First-principles data

According to DFT-PBEsol, VW in P21/m, #11 has an electron-phonon resistivity at 300 K of 8.1 μΩ·cm.
According to DFT-PBEsol, C15 Pd2Sr has an electron-phonon resistivity at 300 K of 24.8 μΩ·cm.
At the DFT-PBEsol level, Au4SbSr in F-43m, #216 shows an electron-phonon resistivity at 300 K of 80.9 μΩ·cm.
At the DFT-PBEsol level, V3Pd2 in I4/mmm shows an electron-phonon resistivity at 300 K of 21.5 μΩ·cm.
At the DFT-PBEsol level, CCuV2 in R-3m, #166 shows an electron-phonon resistivity at 300 K of 30.5 μΩ·cm.
According to DFT (r2SCAN), Ba2Al7Si in P-4m2 has an electron-phonon resistivity at 300 K of 31.1 μΩ·cm.
According to DFT (r2SCAN), Al3Mg2Rh in R-3m, #166 has an electron-phonon resistivity at 300 K of 13.5 μΩ·cm.
At the DFT-PBEsol level, AgMgZn in I4mm, #107 (constrained to the MgRhZn lattice) shows an electron-phonon resistivity at 300 K of 4.6 μΩ·cm.